DFT results

With r2SCAN + spin-orbit coupling, we obtain for CuAlCr₄Te₈ in F4̄3m a magnetic anisotropy constant of -0.11 MJ/m³ and a magnetic anisotropy energy of -0.061 meV per magnetic atom.

With r2SCAN + spin-orbit coupling, we obtain for Na₃Mg₂RhO₆ in C2/m a magnetic anisotropy constant of 1.35 MJ/m³ and a magnetic anisotropy energy of 1.1 meV per magnetic atom.

With r2SCAN + spin-orbit coupling, we obtain for Ca₂Co₂Ni₁₅ in R3̄m a magnetic anisotropy constant of 0.014 MJ/m³ and a magnetic anisotropy energy of 0.0012 meV per magnetic atom.

With r2SCAN + spin-orbit coupling, we obtain for MoSiP₃O₁₁ in R3̄c a magnetic anisotropy constant of -0.22 MJ/m³ and a magnetic anisotropy energy of -0.29 meV per magnetic atom.

With r2SCAN + spin-orbit coupling, we obtain for NiPt5Ag2 in I4/mmm a magnetic anisotropy constant of -2.53 MJ/m³ and a magnetic anisotropy energy of -1.9 meV per magnetic atom.

With r2SCAN + spin-orbit coupling, we obtain for CrNiRhPt in Pmmm a magnetic anisotropy constant of 2.88 MJ/m³, a magnetic anisotropy energy of 0.48 meV per magnetic atom, a magnetic anisotropy field of 23 T, a magnetic hardness parameter of 5.98 and a bound on the energy product of 20 kJ/m³.

Calculations on NiAs-type chromium antimonide with r2SCAN + spin-orbit coupling yield a magnetic anisotropy constant of 1.82 MJ/m³ and a magnetic anisotropy energy of 0.48 meV per magnetic atom.

With r2SCAN + spin-orbit coupling, we obtain for MnFe5 in Amm2 a magnetic anisotropy constant of 0.027 MJ/m³ and a magnetic anisotropy energy of 0.0021 meV per magnetic atom.

Calculations on Co3B in Pnma with r2SCAN + spin-orbit coupling yield a magnetic anisotropy constant of 1.14 MJ/m³, a magnetic anisotropy energy of 0.087 meV per magnetic atom, a magnetic anisotropy field of 2.1 T, a magnetic hardness parameter of 0.89 and a bound on the energy product of 355 kJ/m³.

Calculations on FeCuZn₆ in P4/mmm with r2SCAN + spin-orbit coupling yield a magnetic anisotropy constant of 0.021 MJ/m³ and a magnetic anisotropy energy of 0.014 meV per magnetic atom.

With r2SCAN + spin-orbit coupling, we obtain for Ni₁₄RuIr in Amm2 a magnetic anisotropy constant of 0.027 MJ/m³ and a magnetic anisotropy energy of 0.0020 meV per magnetic atom.

With r2SCAN + spin-orbit coupling, we obtain for Hf2Mn in Fd-3m a magnetic anisotropy constant of -3.98 MJ/m³ and a magnetic anisotropy energy of -1.4 meV per magnetic atom.

With r2SCAN + spin-orbit coupling, we obtain for La₂Fe₂Ni₁₅ in R3̄m a magnetic anisotropy constant of 0.14 MJ/m³, a magnetic anisotropy energy of 0.013 meV per magnetic atom, a magnetic anisotropy field of 0.57 T, a magnetic hardness parameter of 0.67 and a bound on the energy product of 79 kJ/m³.

Calculations on FeV₂S₄ in C2/m with r2SCAN + spin-orbit coupling yield a magnetic anisotropy constant of 0.17 MJ/m³ and a magnetic anisotropy energy of 0.040 meV per magnetic atom.

Calculations on ScMnFe2C in P4/mmm with r2SCAN + spin-orbit coupling yield a magnetic anisotropy constant of -0.084 MJ/m³ and a magnetic anisotropy energy of -0.011 meV per magnetic atom.

Calculations on Fe4Pd5Au in P4/mmm with r2SCAN + spin-orbit coupling yield a magnetic anisotropy constant of -0.027 MJ/m³ and a magnetic anisotropy energy of -0.0060 meV per magnetic atom.

With r2SCAN + spin-orbit coupling, we obtain for YCo6Zn6 in Immm a magnetic anisotropy constant of 0.61 MJ/m³, a magnetic anisotropy energy of 0.11 meV per magnetic atom, a magnetic anisotropy field of 2.7 T, a magnetic hardness parameter of 1.52 and a bound on the energy product of 67 kJ/m³.

With r2SCAN + spin-orbit coupling, we obtain for Mn₃Co₄Ge₆ in Cmm2 a magnetic anisotropy constant of 0.37 MJ/m³, a magnetic anisotropy energy of 0.10 meV per magnetic atom, a magnetic anisotropy field of 1.3 T, a magnetic hardness parameter of 0.97 and a bound on the energy product of 98 kJ/m³.

With r2SCAN + spin-orbit coupling, we obtain for SrRhSbO₆ in P312 a magnetic anisotropy constant of -6.83 MJ/m³ and a magnetic anisotropy energy of -5.5 meV per magnetic atom.

With r2SCAN + spin-orbit coupling, we obtain for CsVP₂S₇ in C2 a magnetic anisotropy constant of 0.0072 MJ/m³ and a magnetic anisotropy energy of 0.013 meV per magnetic atom.

Calculations on V₂Fe₂Co in Cmc2₁ with r2SCAN + spin-orbit coupling yield a magnetic anisotropy constant of 0.11 MJ/m³, a magnetic anisotropy energy of 0.0081 meV per magnetic atom, a magnetic anisotropy field of 0.46 T, a magnetic hardness parameter of 0.62 and a bound on the energy product of 70 kJ/m³.

Calculations on VPd₁₅Bi₄ in P4/mmm with r2SCAN + spin-orbit coupling yield a magnetic anisotropy constant of -0.043 MJ/m³ and a magnetic anisotropy energy of -0.090 meV per magnetic atom.

Calculations on VPd9Ag2 in P4/mmm with r2SCAN + spin-orbit coupling yield a magnetic anisotropy constant of 0.11 MJ/m³ and a magnetic anisotropy energy of 0.12 meV per magnetic atom.

Calculations on ZrMnGe in P4/nmm with r2SCAN + spin-orbit coupling yield a magnetic anisotropy constant of -0.26 MJ/m³ and a magnetic anisotropy energy of -0.085 meV per magnetic atom.